Computed values

Q: What does PBE0-D3(BJ) on r²SCAN+rVV10 geometries give for the reaction Si-O + H2 → Si-H + H-O of one molecule with one Si-O bond in amorphous phase of HfSiO₄ (at one 1.61 Å bond picked as typical, with the attacked Si bonded to 4 O, and the leaving O to 2 Si at an angle of 136° to the bond) (remark: a learned potential made the glass; the highest of 2 saddles; the attacked bond doesn't fully break; a higher saddle may lie on the way)?
A: The calculated gap of the cell at Γ (at the transition state) is 6.39 eV.

Q: What does r²SCAN+rVV10 give for the reaction Ta-O + HF → Ta-F + H-O of one molecule with one Ta-O bond in amorphous phase of Ta₂O₅ (at one 1.84 Å bond picked as typical, with the attacked Ta bonded to 6 O, and the leaving O to 2 Ta at an angle of 145° to the bond) (remark: a learned potential made the glass; the attacked bond doesn't fully break)?
A: The calculated gap of the cell at Γ (in the product) is 3.52 eV.

Q: What does PBE0-D3(BJ) on r²SCAN+rVV10 geometries give for the reaction Si-O + HCl → Si-Cl + H-O of one molecule with one Si-O bond in Si₃₂C₁₆O₄₈H₃₂ supercell representing OSG (SiCOH) with one CH₂ bridge per three oxygen bridges (at one 1.63 Å bond picked for a low transition state, with the attacked Si bonded to 2 O and 2 C, and the leaving O to 2 Si at an angle of 134° to the bond) (remark: the glass is a bond-switching model)?
A: The calculated gap of the cell at Γ (before the molecule comes) is 7.13 eV and the calculated gap of the cell at Γ (with the molecule beside it, before it reacts) is 7.21 eV.

Q: What does PBE0-D3(BJ) on r²SCAN+rVV10 geometries give for the reaction Si-O + H2 → Si-H + H-O of one molecule with one Si-O bond in P-doped silica glass (PSG, atomic P/Si = 1/8, Si₃₂P₄O₇₄ supercell) (at one 1.63 Å bond picked as typical, with the attacked Si bonded to 4 O, and the leaving O to 2 Si at an angle of 130° to the bond) (remark: the glass is a bond-switching model)?
A: The calculated gap of the cell at Γ (before the molecule comes) is 7.93 eV, the calculated gap of the cell at Γ (with the molecule beside it, before it reacts) is 7.99 eV, the calculated gap of the cell at Γ (at the transition state) is 7.92 eV and the calculated gap of the cell at Γ (in the product) is 7.76 eV.

Task: estimate the PBE0-D3(BJ) on r²SCAN+rVV10 geometries result for the reaction Zn-O + H2O → Zn-OH + H-O of one molecule with one Zn-O bond in amorphous phase of Zn₂SiO₄ (at one 1.93 Å bond picked for a low transition state, with the attacked Zn bonded to 4 O, and the leaving O to 1 Si and 2 Zn at angles of 107° and 117° to the bond) (remark: a learned potential made the glass; the attacked bond doesn't fully break).
Answer: calculated gap of the cell at Γ (at the transition state) 4.91 eV and calculated gap of the cell at Γ (in the product) 4.93 eV

Q: What does PBE0-D3(BJ) on r²SCAN+rVV10 geometries give for the reaction Si-O + H2O → Si-OH + H-O of one molecule with one Si-O bond in amorphous silicon oxycarbide with 9% C and no H (modelled as Si42C10O64) (at one 1.63 Å bond picked as typical, with the attacked Si bonded to 3 O and 1 C, and the leaving O to 2 Si at an angle of 139° to the bond) (remark: the glass is a bond-switching model; the highest of 3 saddles)?
A: The calculated gap of the cell at Γ (at the transition state) is 6.97 eV.

Q: What does PBE0-D3(BJ) on r²SCAN+rVV10 geometries give for the reaction B-O + H2O → B-OH + H-O of one molecule with one B-O bond in B- and P-doped silica glass with B:P:Si = 3:2:14 (simulated as Si₂₈B₆P₄O₇₅) (at one 1.35 Å bond picked as typical, with the attacked B bonded to 3 O, and the leaving O to 1 B and 1 Si at an angle of 142° to the bond) (remark: the glass is a bond-switching model)?
A: The calculated gap of the cell at Γ (before the molecule comes) is 7.81 eV, the calculated gap of the cell at Γ (with the molecule beside it, before it reacts) is 7.69 eV, the calculated gap of the cell at Γ (at the transition state) is 7.60 eV and the calculated gap of the cell at Γ (in the product) is 7.70 eV.

Q: What does PBE0-D3(BJ) on r²SCAN+rVV10 geometries give for the reaction Hf-N + HF → Hf-F + H-N of one molecule with one Hf-N bond in amorphous phase of Hf₂Si₂O₅N₂ (at one 2.12 Å bond picked for a low product, with the attacked Hf bonded to 3 N and 3 O, and the leaving N to 2 Si and 1 Hf at angles of 121° and 123° to the bond) (remark: a learned potential made the glass)?
A: The calculated gap of the cell at Γ (before the molecule comes) is 4.85 eV.